Computed values

With LC-ωPBE-D3(BJ)/SMD//B3LYP-D4, we obtain for the aqueous-phase reaction of HF with SiH(NH2)2–NHSiH3 (hydrogen-rich nitride or polysilazane cluster model) that breaks the Si–N bond (3 further explicit waters, etchant at 1 mol/L, associative path) (remark: this method missed its lab check) a Gibbs energy of the reactant complex relative to the separated reactants (25 °C) of 3.6 kJ/mol, a Gibbs energy of the first transition state relative to the separated reactants (Si-F forms, 25 °C) of 12.2 kJ/mol, a Gibbs energy of the first intermediate relative to the separated reactants (adduct, 25 °C) of -49.6 kJ/mol, a Gibbs energy of the second intermediate relative to the separated reactants (adduct, 25 °C) of -4.7 kJ/mol, a Gibbs energy of the third transition state relative to the separated reactants (Si-O forms and H transfer, 25 °C) of 12.4 kJ/mol and a Gibbs energy of the third intermediate relative to the separated reactants (adduct, 25 °C) of -67.1 kJ/mol.

With r2SCAN + SOC, we obtain for SrPd2Ge2 (I4/mmm, no. 139) (r2SCAN structure) a mean Fermi velocity of 6.73 ×10⁵ m/s.

With ωB97M-V//ωB97X-D3(BJ), we obtain for the CF3CFBr + F⁻ channel of DEA to gaseous C2F5Br (parent molecule: bromopentafluoroethane) (remark: not checked against measurements) a thermochemical threshold energy at 0 K of 1.63 eV.

With ωB97M(2)//PBE0-D3(BJ), we obtain for the gas-phase reaction TiCp2Et2 → TiCp2Et + Et a bond dissociation enthalpy at 298 K of 176.6 kJ/mol.

With a collision-limit estimate on PBE0-D3(BJ), we obtain for the gas-phase reaction AlCl2(OAc) → AlCl2 + OAc (remark: not checked against measurements) a log10 of an upper bound on the high-pressure rate constant in s⁻¹ (200 °C) of -40.4, a log10 of an upper bound on the high-pressure rate constant in s⁻¹ (300 °C) of -29.9 and a log10 of an upper bound on the high-pressure rate constant in s⁻¹ (400 °C) of -22.6.

With r2SCAN+rVV10, we obtain for the reaction SiMe3(NHSiMe3) → SiMe3* + NHSiMe3* (SiMe3(NHSiMe3) = hexamethyldisilazane) on clean molybdenum (110) surface (1.12 nm² cell) (remark: this method missed its lab check on barriers; from a constrained structure, not a true saddle) an activation barrier (from the adsorbed state) of 0.07 eV and a transition-state energy (relative to the separated reactants) of -1.01 eV.

Calculations on gaseous AgF2 (name: silver difluoride) with ωB97M-V//ωB97X-D3(BJ) yield a change in the anion's energy on relaxing from the neutral's geometry of -0.24 eV.

Calculations on loss of a C atom from CH3C* to the Al-terminated Al3Ti(110) surface, leaving CH3* + C* with harmonic transition-state theory on optB88-vdW//rev-vdW-DF2 (remark: the same calculation in rev-vdW-DF2 missed its lab check on barriers) yield a log10 of the forward rate constant in s⁻¹ (200 °C) of -5.2, a log10 of the forward rate constant in s⁻¹ (300 °C) of -2.0 and a log10 of the forward rate constant in s⁻¹ (400 °C) of 0.2.

Calculations on an isolated pair of neutral S and Ru atoms (lowest electronic state found, relative to the separate atoms) with scalar-relativistic PBE0 (remark: not checked against measurements) yield an interaction energy (2 Å apart) of -3.947 eV.

With r2SCAN ΔSCF on HSE06 geometries, we obtain for an N atom (bonded to 1 Al at 1.90 Å and 3 Ga at 1.95 Å; 0.9 Å into the GaN from the interface at the N face (000-1) of GaN) in a stack of fully strained Al0.5Ga0.5N epilayer on GaN(0001) (remark: atoms' shifts narrowly missed their lab check; one small model of the interface; the alloy is an ordered stand-in) a core-level N 1s binding-energy shift (relative to the mean line inside the GaN) of -0.16 eV.

Calculations on the molybdenum interstitial (Mo(i)) in ZB indium arsenide (in the growth that favours it most, with chemical potentials relative to the elements of -0.04 eV for Mo) with r2SCAN+rVV10 with HSE06 band edges (remark: a lower state may be missing; not checked against measurements) yield a formation energy with Fermi level at valence band top (charge +3) of 2.55 eV, a formation energy with Fermi level at valence band top (charge +2) of 2.68 eV, a formation energy with Fermi level at valence band top (charge +1) of 2.97 eV and a formation energy with Fermi level in mid gap of 3.10 eV.

With r2SCAN+rVV10//rev-vdW-DF2, we obtain for an adlayer of atomic C on Si-terminated TiSi(210) (axes b < c < a) (0.97 nm² cell) (remark: not checked against measurements; the surface itself rearranges; at best metastable in rev-vdW-DF2) a mean formation energy per adsorbate (10.3 per nm², against CH4(g) and H2(g)) of 2.38 eV.

Calculations on cadmium-doped wurtzite ZnO (25% of cation sites) ((0001) film at +3% biaxial strain, one quasi-random Zn36Cd12O48 cell) with LDA (remark: not checked against measurements; the gap is narrow, which makes responses unsure) yield a longitudinal sound speed along c at open circuit of 5.35 km/s.

With PBE0-D3(BJ), we obtain for the gas-phase reaction SnH3(OEt) → SnH2 + EtOH (remark: not checked against measurements) an activation enthalpy at 298 K (one step) of 183.9 kJ/mol and an activation entropy at 298 K and 1 bar (one step) of 2 J/(mol K).

With ωB97M-V//ωB97X-D3(BJ), we obtain for gaseous IrF3 (name: iridium trifluoride) a Ir 5d share of the orbital emptied by vertical ionization of 78 %, a F 2p share of the orbital emptied by vertical ionization of 15 %, a Ir 6s share of the orbital emptied by vertical ionization of 6 % and a root-mean-square radius of the orbital emptied by vertical ionization of 1.2 Å.

Calculations on the vacancy–fluorine complex (V(Si)–F(i)) in diamond cubic silicon (net spin 1 μB at charge 0 and 2 μB at charge -1) with HSE (remark: the spin is unsure) yield a transition level above valence band (0/-1) of 0.94 eV and a transition level below conduction band (0/-1) of 0.20 eV.

With ωB97M-V without VV10//ωB97X-D3(BJ), we obtain for gaseous Mo(OAc)2 (name: bis(acetato)molybdenum) (remark: not checked against measurements) a mean static electronic polarizability of 14.4 Å³.

Calculations on hydrogen substituting for oxygen (HO) in cubic strontium titanate with DD-RSH-CAM yield a distance from the H atom to its nearest neighbour, Ti (charge +1) of 2.08 Å, a displacement of the H atom from the lattice site (charge +1) of 0.00 Å, a distance from the H atom to its nearest neighbour, Ti (charge 0) of 2.05 Å and a displacement of the H atom from the lattice site (charge 0) of 0.02 Å.

With HSE06-D3(BJ)//r2SCAN+rVV10, we obtain for the reaction O-GaMe2* → O-Ga(CH2)* + CH4 (hydrogen transfer between ligands; following O-H* + GaMe3 → O-GaMe2* + CH4; the grafted Ga is bonded to one O and one OH of the surface) on hydroxylated β-Ga2O3(010) with a terminal-OH coverage of 5.8 per nm² and a bridging-OH coverage of 5.8 per nm² (1.37 nm² cell) (remark: not checked against measurements; a lower path may exist; other bonds change too) an activation barrier of 2.86 eV and a reverse barrier (from the adsorbed products) of 2.72 eV.

Calculations on an adlayer of NO on Si-terminated tetragonal WSi2(112) (1.24 nm² cell) with optB88-vdW//rev-vdW-DF2 (remark: not checked against measurements) yield a mean adsorption energy per adsorbate (negative if bound) (0.8 per nm²) of -2.71 eV.

With ωB97M-V//ωB97X-D3(BJ), we obtain for gas-phase Pt(C2H4)(CO)2 fragmentation yielding Pt(CO)2 and C2H4 (remark: not checked against measurements) a bond dissociation energy at 0 K of 1.13 eV.

Calculations on the gas-phase reaction SiCl3(NCO) → SiCl3 + NCO with ωB97M-V//PBE0-D3(BJ) (remark: not checked against measurements) yield a bond dissociation enthalpy at 298 K of 496.1 kJ/mol, a Gibbs energy of reaction at 298 K and 1 bar of 449 kJ/mol, a Gibbs energy of reaction at 500 K and 1 bar of 415 kJ/mol and a Gibbs energy of reaction at 700 K and 1 bar of 381 kJ/mol.

Calculations on the first transition state in the aqueous cleavage of the Si-N bond of Si(OSi(OH)3)(OH)2-NHSiH3 (a cluster model of nitride with silica on it) by acid hydrolysis with H3O⁺ (3 further explicit waters, etchant at 1 mol/L, associative path; at this point: Si-O forms) with ωB97M-V/SMD//B3LYP-D4 yield a Si-N Wiberg bond order (bond to the leaving group) of 0.51, an intrinsic atomic orbital charge on the central Si of 1.89 e, an intrinsic atomic orbital charge on the leaving N of -0.95 e and a Si-O Wiberg bond order (forming bond) of 0.21.

Calculations on an In atom (bonded to 3 O and 1 H; to 4 O without the defect; 1.96 Å from the defect) at an O vacancy holding one H (charge -1; as H on metal; the missing O was bonded to 2 In and 1 Ga; nearest metals Ga at 1.9 Å, In at 2.0 Å, In at 3.1 Å, Zn at 3.1 Å and In at 3.8 Å) in low-density a-InGaZnO4 model with ρ = 4.75 g·cm⁻³ with LAK on r2SCAN geometries (remark: such values missed their lab check, which had only other elements; a learned potential made the glass; it may ionize in a larger cell; metals trap two of the electrons, and in HSE06 such forms are almost never as stable as charge +1) yield a quadrupole coupling C_Q of ¹¹⁵In of 320 MHz.

With r2SCAN+rVV10, we obtain for the band of the symmetric Si-O stretch of O bonded to two Si (mixed with the motion of the slab's own bonds; skeletal bend at Si bonded to C and three O; one mode per cell) at the reacting site after the step O-H* + SiPh(OMe)3 → O-SiPh(OMe)2* + MeOH on low-cristobalite SiO2(101) (single-silanol coverage: 4.9 nm⁻²) (1.6 nm² cell) (remark: such values missed their lab check in r2SCAN+rVV10; the product may have lower forms; less sure, as it couples to atoms that were held) a harmonic wavenumber of 752 cm-1 and a harmonic wavenumber with D in place of H of 725 cm-1.

With r²SCAN, we obtain for an In atom (bonded to 6 O at 2.08 to 2.63 Å) in amorphous oxide with a metal composition of In:Ga:Zn = 10:1:1 (defect-free, quenched sample 2) (remark: such values missed their lab check, which had only other elements; a learned potential made the glass) a quadrupole coupling C_Q of ¹¹⁵In of -202 MHz and a field-gradient asymmetry η of 0.57.

With LDA, we obtain for polar orthorhombic (Pca21) Hf0.5Zr0.5O2 with Ti on 25% of the cation sites (stress-free, one quasi-random Hf12Zr12Ti8O64 cell, single domain, axis 1 the long one and 3 along the polarization as counted from fluorite) (remark: not checked against measurements) an elastic constant C11 of 349 GPa, an elastic constant C22 of 390 GPa, an elastic constant C33 of 376 GPa, an elastic constant C23 of 125 GPa, an elastic constant C13 of 98 GPa and an elastic constant C12 of 134 GPa.

Calculations on the band of the antisymmetric Mo-O stretch of O bonded to In and Mo (2 modes per cell) at the reacting site after the step O-H* + MoO2Cl2 → O-MoO2Cl* + HCl on hydroxylated bixbyite-phase In2O3(111) with 3.4 × 10¹⁴ bridging OH per cm² (1.8 nm² cell) with GGA-PBEsol (remark: such values missed their lab check in r2SCAN+rVV10; noisy force constants; the product may have lower forms) yield a harmonic wavenumber (intensity-weighted mean) of 886 cm-1.

Calculations on HfO2 (P21/c) (baddeleyite structure, axes a < b < c, β = 100°, in tension along [10-1], other stresses relaxed) with r²SCAN yield a true tensile stress (at 1% tensile strain) of 1.64 GPa, a true tensile stress (at 2.5% tensile strain) of 4.32 GPa, a true tensile stress (at 5% tensile strain) of 9.10 GPa, a true tensile stress (at 7.5% tensile strain) of 13.8 GPa, a true tensile stress (at 8.8% tensile strain) of 16.0 GPa and a true tensile stress (at 10% tensile strain) of 17.3 GPa.

With r²SCAN, we obtain for an O atom (bonded to 2 In and 2 Ga; 3.06 Å from the defect) at an O vacancy holding one H (charge -1; as H on metal; the missing O was bonded to 1 In and 2 Ga; nearest metals In at 1.5 Å, Ga at 1.7 Å, Ga at 2.7 Å, Ga at 3.5 Å and In at 3.7 Å) in amorphous InGaO_x (In/Ga = 1/1) (remark: such values missed their lab check; a learned potential made the glass; metals trap two of the electrons, and in HSE06 such forms are almost never as stable as charge +1) a quadrupole coupling C_Q of ¹⁷O of -2.55 MHz and a field-gradient asymmetry η of 0.75.

With harmonic transition-state theory on r2SCAN+rVV10//rev-vdW-DF2, we obtain for the surface reaction NH3(ads) + F(ads) → NH2(ads) + HF(ads) on Mo/N-terminated β-Mo2N(001) (remark: the same calculation in rev-vdW-DF2 missed its lab check on barriers; the program warned about an electronic state; a lower minimum lies just before the saddle) a log10 of the forward rate constant in s⁻¹ (200 °C, per site at unit coverages) of -1.1, a log10 of the forward rate constant in s⁻¹ (300 °C, per site at unit coverages) of 1.2 and a log10 of the forward rate constant in s⁻¹ (400 °C, per site at unit coverages) of 2.8.

Calculations on the reaction Mo(cht)(CO)3 → Mo(cht)(CO)2* + CO (Mo(cht)(CO)3 = tricarbonyl(cycloheptatriene)molybdenum) at a full inhibitor layer of bis(dimethylamino)dimethylsilane (bound by SiMe2(NMe2)2 + H* → SiC4H12N* + C2H7N; 1.8 per nm²), less one molecule per cell, on OH-terminated amorphous Al2O3 (7.2 OH nm⁻²) (1.11 nm² cell) with r2SCAN+rVV10 (remark: one patch of a glass that a learned potential made; the slab has a lower form) yield a Bader charge of the reacting O atom at the transition state of -1.38 e, a Bader charge of the reacting Mo atom at the transition state of 1.51 e and a Bader charge of the reacting C atom at the transition state of 1.04 e.